We ran LDA on the AbBcBbA BcCaCcB to AbBcBbA CaAbAaC sliding transition of a parallel MoSi2N4 bilayer (with -2% biaxial strain applied, stacking notation starts at the bottom, capitals mark anions) (remark: not checked against measurements) and found that its single-layer 2D elastic constant C11 is 626.4 N/m and its single-layer 2D elastic constant C12 is 206.5 N/m.